Compound & Case & Method & Length of the new Si-F bond in the product [Å] & Length of the new O-H bond in the product [Å] \\
\hline
α-quartz SiO$_2$(0001), fully dehydroxylated, Si–O–Si bridged & etch step (*O)3SiF + HF(g) + H2O(g) → (*O)2SiF2 + *OH + H2O(g) (HF breaking the Si-O back bond, with H2O as the proton's relay; once the site has reacted with 1 HF), cell area 1.44 nm² & r²SCAN+rVV10 & 1.57 & 0.96 \\